DFT results

At the PBEsol level, the GaAl$_2$N$_2$P(11$\bar{2}$0) surface (space group No. 156) (6.7 Å film) shows an electron affinity of 4.10 eV. According to HSE06, the InGa$_2$As$_2$Sb(100) surface (space group No. 44) (6.3 Å film) has an electron affinity of 4.35 eV. At the r²SCAN level, the (11-20) surface of MgZnS2 (space group P3m1) (3.9 Å film) shows an electron affinity of 2.85 eV. According to PBEsol, the BaSiTe$_3$(010) surface (space group No. 2) (7.7 Å film) has an electron affinity of 3.86 eV. At the rev-vdW-DF2 level, the CuIn$_2$AsS$_2$(100) surface (space group No. 119) (8.1 Å film) shows an electron affinity of 4.68 eV. According to LDA, the Sr$_5$N$_2$S$_2$(010) surface (space group No. 12) (9.7 Å film) has an electron affinity of 2.60 eV. At the HSE06 level, the MgCd$_2$Se$_3$(100) surface (space group No. 12) (11.8 Å film) shows an electron affinity of 3.99 eV. According to r2SCAN+rVV10, the BaHOCl(010) surface (space group No. 62) (11.9 Å film) has an electron affinity of 0.77 eV.